DFT results

Calculations on SrCoMnN2 [P4_2/mmc] with r²SCAN yield a crystallographic density Dx of 6.06 g/cc, a signed distance to the hull of all other phases (positive above) of 282 meV per atom, an energy of cohesion of 4.25 eV per atom and a N(EF) of 0.29 per eV per atom. With r²SCAN, we obtain for Au2HfO5 [P21/c] a crystallographic density Dx of 10.61 g/cc, a signed distance to the hull of all other phases (positive above) of 35 meV per atom and an energy of cohesion of 4.91 eV per atom. With r²SCAN, we obtain for CuNi3O6 [Cmmm] a crystallographic density Dx of 6.13 g/cc, a signed distance to the hull of all other phases (positive above) of 37 meV per atom, an energy of cohesion of 4.42 eV per atom and a N(EF) of 0.16 per eV per atom. When Li3GaP2 (fluorite type) is measured, the density is 2.48 g/cm³. Calculations on Li3GaP2 [Cmce] with r²SCAN yield a crystallographic density Dx of 2.57 g/cc, a signed distance to the hull of all other phases (positive above) of -40 meV per atom and an energy of cohesion of 3.14 eV per atom. Calculations on CuGaO3 [C2/m] with r²SCAN yield a crystallographic density Dx of 5.61 g/cc, a signed distance to the hull of all other phases (positive above) of 107 meV per atom and an energy of cohesion of 4.30 eV per atom. With r²SCAN, we obtain for CrNi2Ir [P4_2/mmc] a crystallographic density Dx of 12.50 g/cc, a signed distance to the hull of all other phases (positive above) of 28 meV per atom, an energy of cohesion of 5.08 eV per atom and a N(EF) of 0.85 per eV per atom. Calculations on Ga2Ge3N4 [P1] with r²SCAN yield a crystallographic density Dx of 5.51 g/cc, a signed distance to the hull of all other phases (positive above) of 64 meV per atom and an energy of cohesion of 4.34 eV per atom. Calculations on La2CoNi9 [Immm] with r²SCAN yield a crystallographic density Dx of 8.51 g/cc, a signed distance to the hull of all other phases (positive above) of 19 meV per atom, an energy of cohesion of 4.74 eV per atom and a N(EF) of 0.68 per eV per atom. With r²SCAN, we obtain for Cr2Pd2Pt [I4/mmm] a crystallographic density Dx of 11.76 g/cc, a signed distance to the hull of all other phases (positive above) of -7 meV per atom, an energy of cohesion of 4.47 eV per atom and a N(EF) of 0.79 per eV per atom. With r²SCAN, we obtain for SrTiInSi2 [Cmc2_1] a crystallographic density Dx of 4.33 g/cc, a signed distance to the hull of all other phases (positive above) of 276 meV per atom, an energy of cohesion of 4.00 eV per atom and a N(EF) of 0.48 per eV per atom. With r²SCAN, we obtain for Ta4Mo2Fe7 [R-3m] a crystallographic density Dx of 11.96 g/cc, a signed distance to the hull of all other phases (positive above) of 37 meV per atom, an energy of cohesion of 5.89 eV per atom and a N(EF) of 0.76 per eV per atom. Calculations on Ba5CuC2O2 [Pm] with r²SCAN yield a crystallographic density Dx of 4.58 g/cc, a signed distance to the hull of all other phases (positive above) of 48 meV per atom, an energy of cohesion of 4.61 eV per atom and a N(EF) of 0.19 per eV per atom. Calculations on Rb2CuVO4 [P-4] with r²SCAN yield a crystallographic density Dx of 3.86 g/cc, a signed distance to the hull of all other phases (positive above) of 54 meV per atom and an energy of cohesion of 4.72 eV per atom. With r²SCAN, we obtain for GeMo2N4 [Aea2] a crystallographic density Dx of 6.63 g/cc and an energy of cohesion of 5.22 eV per atom. Calculations on Ca2FeRhO6 [P2_1/c] with r2SCAN+U yield a crystallographic density Dx of 4.95 g/cc and a signed distance to the hull of all other phases (positive above) of 6 meV per atom. As measured, MnSi (P213) has a density of 5.9 g/cm³ (288 K). With r²SCAN, we obtain for MnSi [Pm-3m] (no spin) a crystallographic density Dx of 6.52 g/cc, an energy of cohesion of 4.06 eV per atom and a N(EF) of 0.898 per eV per atom. With r²SCAN, we obtain for Al2C [P-3m1] a crystallographic density Dx of 2.79 g/cc, a signed distance to the hull of all other phases (positive above) of 58 meV per atom, an energy of cohesion of 5.05 eV per atom and a N(EF) of 0.09 per eV per atom. With r2SCAN+rVV10, we obtain for Zn2Al2PN5 [P2_1] a crystallographic density Dx of 4.58 g/cc, a signed distance to the hull of all other phases (positive above) of -20 meV per atom and an energy of cohesion of 4.89 eV per atom. With r²SCAN, we obtain for ZnGa2GeP4 [I-4] a crystallographic density Dx of 4.15 g/cc, a signed distance to the hull of all other phases (positive above) of 8 meV per atom and an energy of cohesion of 3.47 eV per atom. With r2SCAN+rVV10, we obtain for MgSn3As2Br2 [R3m] a crystallographic density Dx of 5.09 g/cc, a signed distance to the hull of all other phases (positive above) of 187 meV per atom, an energy of cohesion of 3.17 eV per atom and a N(EF) of 0.01 per eV per atom. Calculations on Ca3Ga3As4 [C2/m] with r²SCAN yield a crystallographic density Dx of 4.07 g/cc, a signed distance to the hull of all other phases (positive above) of 84 meV per atom and an energy of cohesion of 3.49 eV per atom. With r²SCAN, we obtain for Ba3NiPt5 [P-3m1] a crystallographic density Dx of 12.87 g/cc, a signed distance to the hull of all other phases (positive above) of 75 meV per atom, an energy of cohesion of 5.05 eV per atom and a N(EF) of 0.48 per eV per atom. With r²SCAN, we obtain for In2SiO5 [Pnma] a crystallographic density Dx of 5.39 g/cc, a signed distance to the hull of all other phases (positive above) of 50 meV per atom and an energy of cohesion of 5.21 eV per atom. With r2SCAN+rVV10, we obtain for K2PrCl5 [Pnma] a crystallographic density Dx of 3.03 g/cc and a signed distance to the hull of all other phases (positive above) of -35 meV per atom. With r²SCAN, we obtain for Sc3Si2 [P4/mbm] a crystallographic density Dx of 3.27 g/cc, an energy of cohesion of 5.05 eV per atom and a N(EF) of 0.751 per eV per atom. With r²SCAN, we obtain for Ni2Th7N5 [Cmmm] a crystallographic density Dx of 11.74 g/cc, a signed distance to the hull of all other phases (positive above) of 35 meV per atom, an energy of cohesion of 6.66 eV per atom and a N(EF) of 0.62 per eV per atom. In the lab, FeO (Fm-3m) shows a cohesive energy of 932 kJ/mol (heats of formation). In the lab, FeO (wüstite, Fm-3m) shows a density of 5.7 g/cm³. With r²SCAN, we obtain for iron(II) oxide (FeO) [C2/m] a crystallographic density Dx of 6.23 g/cc, an energy of cohesion of 5.02 eV per atom and a N(EF) of 0.191 per eV per atom. With r²SCAN, we obtain for DyZr3N2 [Imm2] a crystallographic density Dx of 7.40 g/cc, a signed distance to the hull of all other phases (positive above) of 74 meV per atom and a N(EF) of 0.47 per eV per atom. Measurements on CoO(OH) (heterogenite, R-3m) find a density of 4.931 g/cm³ (calculated from X-ray cell). With r2SCAN+U, we obtain for CoO(OH) [R3m] (no spin) a crystallographic density Dx of 4.96 g/cc. With r²SCAN, we obtain for Cr15Ga [Pm-3m] a crystallographic density Dx of 6.74 g/cc, an energy of cohesion of 3.46 eV per atom and a N(EF) of 0.047 per eV per atom. With r²SCAN, we obtain for Sr2ZrSe4 [Pnma] a crystallographic density Dx of 4.86 g/cc, a signed distance to the hull of all other phases (positive above) of 59 meV per atom and an energy of cohesion of 4.74 eV per atom. With r²SCAN, we obtain for LaCu3O6 [C2/m] a crystallographic density Dx of 5.60 g/cc and an energy of cohesion of 4.61 eV per atom.